interstitial H near the interface of SiO2 on relaxed Si0.25Ge0.75(001), 1.5 Å into the amorphous SiO2 from interface 2, bonded to 1 O at charge +1, bonded to 1 Si at charge -1 | TASK (remark: one site in one model; the H stays a proton, with its electrons on the stack's own atoms; the same calculation in HSE06 missed its lab check) | defect transition level (+1/0) above E_V of Si0.25Ge0.75 0.06 eV